DFT results

Compound	Space group	Case	Functional	Density of states within about 0.4 eV of the Fermi energy [states/eV per atom]
CuPt6Zr	P4/mmm, tetragonal	neutral Pt-on-Zr antisite defect, 32-atom cell	HSE06	0.674
In2Pt	Fm-3m, cubic	Al substitutional on Pt, 1 in 8	r2SCAN	0.359
In3PSb2	P-3m1, trigonal	Si substitutional on P, 1 in 4	r²SCAN+SOC	0.474
SrPd2GaSi	P4/nmm	neutral Si vacancy, 40-atom cell	r²SCAN+SOC	0.490